Calculated properties

Task: estimate the r2SCAN result for a TiSrO3(110) slab in Pm-3m (cubic perovskite structure, 16.6 Å slab, relaxed in the 1×1 cell, a cut that shares one atomic plane's atoms between the two sides, with O outermost on both sides, for the Sr atom 1.04 Å below the outermost atom) (remark: in r2SCAN the structure is unstable, or nearly so, even before it's strained; may depend on the slab's thickness).
Answer: outward displacement from the ideal bulk position 0.01 Å, displacement parallel to the surface from the ideal bulk site 0.03 Å, Bader charge 1.62 e and closest Sr-O contact 2.506 Å

Task: estimate the PBEsol result for a kink in a ledge lying along [1-11] on the (110) surface plane of W in Im-3m (kinked (11 7 -2) surface without reconstruction, kink separation 7.3 Å, terraces of width 8.7 Å, 13-coordinate tungsten atom counting bonds up to 3.28 Å).
Answer: outward displacement from the bulk position normal to the vicinal surface 0.00 Å, mean signed deviation of bond lengths from their bulk values -0.8 % and occupied d-band center relative to the Fermi level -3.10 eV